r2SCAN + spin-orbit coupling gives MgFe2Rh3 intermetallic in P4/mmm a MAE/V of -0.22 MJ/m³ and a magnetocrystalline energy of -0.057 meV per magnetic atom.